Calculated properties

At the r2SCAN+rVV10//rev-vdW-DF2 level, the reaction Ru(cyclo[CH2CHCHCHCHCH])* → Ru* + cyclo[CH2CHCHCHCHCH]* on Ru(10-15) (remark: this method puts whole depositions too far uphill) shows a reaction energy (each species adsorbed separately) of 0.03 eV.

According to r2SCAN-D4//ωB97X-D3(BJ), gaseous Mo(CO)3(PF3) (name: tricarbonyl(trifluorophosphine)molybdenum) (remark: not checked against measurements) has a vertical ionization energy of 8.59 eV, an adiabatic ionization energy of 8.24 eV, a vertical electron affinity of 1.63 eV, an adiabatic electron affinity of 1.99 eV and an anion vertical detachment energy of 2.14 eV.

At the LDA level, an anatase cell of 8 TiO<sub>2</sub> units in which barium replaces 1 of the titanium atoms and 1 oxygen atom is missing (lowest-energy configuration found, relaxed at zero stress, space group Cm, ideal anatase axes a ≤ b, single domain, clamped, 0 K) (remark: the same calculation in r2SCAN+rVV10 missed its lab check; the anatase cell is probably only metastable; the anatase cell is partly reconstructed; functionals disagree over twofold along one direction; functionals give different space groups; the cell is polar, so this may be a frozen ferroelectric's response) shows a mean static permittivity of 37.7, a static permittivity along a of 61.1, a static permittivity along b of 30.9 and a static permittivity along c of 21.0.

According to transition-state theory on optB88-vdW//r2SCAN+rVV10, the reaction AcOH → C2H4O2* (in which the surface's Si-Si bond parts; AcOH = acetic acid) on Si(100)-(2×1), with one H on each dimer atom (1.18 nm² cell, gas at 10 Pa) (remark: r2SCAN+rVV10 missed its lab check on sticking probabilities; with estimated vibrations) has a log10 of the net rate per site in s⁻¹, ignoring competing reactions (150 °C) of -13.9, a log10 of the net rate per site in s⁻¹, ignoring competing reactions (250 °C) of -11.2, a log10 of the net rate per site in s⁻¹, ignoring competing reactions (350 °C) of -9.4 and a log10 of the net rate per site in s⁻¹, ignoring competing reactions (450 °C) of -8.3.

At the ωB97M-V//ωB97X-D3(BJ) level, electron attachment to an isolated Mg(SiH<sub>3</sub>)<sub>2</sub> molecule with dissociation into neutral Mg(SiH<sub>3</sub>) and the SiH<sub>3</sub>⁻ anion (remark: not checked against measurements) shows a thermochemical threshold energy at 0 K of 1.11 eV.

At the ωB97X-D3(BJ) level, gaseous c-C4H3F5 (name: 1,1,2,2,3-pentafluorocyclobutane) shows a shortest C-F bond length of 1.343 Å, a longest C-F bond length of 1.365 Å, a shortest C-C bond length of 1.532 Å, a longest C-C bond length of 1.557 Å, a shortest C-H bond length of 1.087 Å and a longest C-H bond length of 1.092 Å.

At the HSE06 on r2SCAN+rVV10 geometries level, polar orthorhombic HfO<sub>2</sub> (space group 29) with cation-site Ca at 3.12% and compensating O vacancies on 1.56% of the O sublattice ((001) layer under equibiaxial strain of -2%, one Hf<sub>31</sub>CaO<sub>63</sub> special quasi-random cell, domain-wall-free switching with interchange of spacer and polar sublayers) (remark: not checked against measurements) shows a switching barrier of 74.0 meV per formula unit.

According to r²SCAN, MoSi<sub>2</sub> (molybdenum disilicide) [I4/mmm, #139] (C11b structure, uniaxial strain perpendicular to (001), in-plane lattice parameters fixed) (remark: past the first instability in r2SCAN) has a strain energy (at 12% tensile strain) of 222.2 meV/atom, a strain energy (at 15% tensile strain) of 314.1 meV/atom, a strain energy (at 18% tensile strain) of 409.0 meV/atom and a strain energy (at 21% tensile strain) of 502.3 meV/atom.

At the RPBE on r2SCAN geometries level, the point defect Si<sub>i</sub> in TiB<sub>2</sub> (titanium diboride) [P6/mmm, #191] (remark: not checked against measurements; may not be converged with the cell's size; it pushes an atom of B off its site) shows a solution energy (against bulk Si) of 8.12 eV.

According to LAK on r2SCAN geometries, GaAs (F-43m) with Te replacing 3.12% of the As atoms (6.9×10²⁰ cm⁻³) (periodically repeated neutral dopants, lattice constants fixed at the undoped r2SCAN values, no SOC) (remark: not checked against measurements) has an energy of the conduction valley at L relative to the band edge (undoped host) of 0.269 eV and a change on doping in the energy of the conduction valley at L relative to the band edge of -0.014 eV.

According to r2SCAN+rVV10, NMe3 adsorbed on amorphous Si2N2O with 1.7 NH2, 3.4 OH and 3.4 NH per nm² (not dissociated, surface concentration 0.85E14 cm-2) (remark: not checked against measurements; one small patch, and a learned potential made the glass; the surface is metastable, as it has a lower form) has an adsorption energy (negative if bound) of -0.63 eV.

At the ωB97M-V//PBE0-D3(BJ) level, gaseous PbI2 shows a ground-state spin multiplicity of 1.